Computed values

PuTe [Fm-3m] by r²SCAN+rVV10 => perceptual lightness L* 54, CIE 1976 a* coordinate 7, b* (CIELAB color) -1, CIE 1976 a,b chroma 7